First-principles data

Q: What does DFT-LDA give for trigonal Al1 Ga2 Sb3 (#156)?
A: The calculated band gap is 0.4 eV.

Q: What does DFT-LDA give for cubic Al1 Ge2 O6 Ta1 (#225) (at 4 GPa)?
A: The calculated band gap is 2.0 eV.

In experiments on unstrained AlN (wurtzite, P63mc), the band gap is 6.2 eV (298 K).
Task: estimate the HSE06@PBE result for wurtzite AlN (#186) (+1% biaxial strain in the (0001) plane).
Answer: calculated band gap 5.3 eV

Q: What does GGA-PBEsol give for orthorhombic As2 Co3 Zn3 (#25)?
A: The calculated band gap is 0.0 eV.

Task: estimate the GW (G₀W₀@PBE) result for SnGe3Se4 (Pm).
Answer: calculated band gap 0.8 eV

Task: estimate the PBE0@PBE result for CaC2-type BaO2 (+1.6% biaxial strain in the (100) plane).
Answer: calculated band gap 4.7 eV

Q: What does optB88-vdW give for rhombohedral Co3 Ru1 (#166) (-3% biaxial strain in the (0001) plane)?
A: The calculated band gap is 0.0 eV.

Task: estimate the GGA-PBE result for orthorhombic Hf1 Mo1 Si1 (#62) (+3.38% shear strain between [100] and [010]).
Answer: calculated band gap 0.0 eV

Q: What does HSE06@PBE give for monoclinic Ge1 In2 O7 Si1 (#8) (-3% biaxial strain in the (001) plane)?
A: The calculated band gap is 4.2 eV.

Task: estimate the DFT-LDA result for tetragonal In1 N4 Sc3 (#123).
Answer: calculated band gap 0.2 eV

Q: What does HSEsol give for trigonal Cd1 N2 Si1 (#156) (on the lattice of ZnSiN2)?
A: The calculated band gap is 1.3 eV.

Task: estimate the GGA-PBEsol result for tetragonal Cd2 S1 Se1 (#115) (-3.6% biaxial strain in the (001) plane, other dimensions held).
Answer: calculated band gap 0.7 eV

Q: What does revPBE give for orthorhombic Hf1 Mo2 N4 Ti1 (#25)?
A: The calculated band gap is 0.0 eV.

Task: estimate the DFT-LDA result for hexagonal Ga1 Lu1 O3 (#194) (-3.6% uniaxial strain along [1-100]).
Answer: calculated band gap 2.3 eV

In experiments on unstrained TiO2 (anatase, I41/amd), the band gap is 3.2 eV.
Q: What does PBE0 give for anatase TiO2 (+1.2% biaxial strain in the (001) plane)?
A: The calculated band gap is 4.2 eV.

Q: What does LDA+SOC give for hexagonal Ga1 In1 S2 (#187)?
A: The calculated band gap is 0.8 eV.

Task: estimate the HSE06@PBE result for alpha-ZnCl2.
Answer: calculated band gap 5.6 eV

Q: What does HSE06 hybrid DFT give for Cu2InGaO4 (Pmma)?
A: The calculated band gap is 1.7 eV.

Q: What does LAK give for orthorhombic Mn1 Pd2 (#62)?
A: The calculated band gap is 0.0 eV.

Task: estimate the HSE03 result for rhombohedral Al1 Ga2 In2 Sb5 (#160) (-0.75% biaxial strain in the (0001) plane).
Answer: calculated band gap 0.0 eV

In experiments on ZnSe (F-43m), the band gap is 2.67 eV (300 K, direct).
Task: estimate the GW (G₀W₀@PBE) result for zinc blende ZnSe (#216).
Answer: calculated band gap 2.4 eV

Q: What does PBE0 give for trigonal Ge1 O8 Pb1 Si2 (#156)?
A: The calculated band gap is 3.4 eV.

Task: estimate the GGA-PBE result for monoclinic Au1 Cs2 Cu1 O2 (#12).
Answer: calculated band gap 1.4 eV

Q: What does GW (G₀W₀@PBE) give for cubic F2 Hg1 (#225)?
A: The calculated band gap is 2.5 eV.